NaLiH4O2BrI (Pm), at 8 GPa; r2SCAN+D3(BJ); lowest optical-branch frequency at the BZ center (negative for an imaginary mode): 91.42 cm⁻¹; relative permittivity εr (electronic contribution, averaged over directions): 3.147; orientationally averaged refractive index in the long-wavelength limit: 1.774
Tl2HfBr2I4 (C2/m); TASK; effective mass of electrons: 1.28 m₀